According to DFT (PBEsol), TiN (titanium(III) nitride) (Fm-3m) (uniaxial strain εzz, z ⊥ (110), εxx = εyy = εxy = 0) (remark: not checked against measurements; in r2SCAN an instability sets in before the peak) has an ideal strength under uniaxial strain (first maximum of the true stress) of 60.2 GPa and an engineering tensile strain at peak stress of 30 %.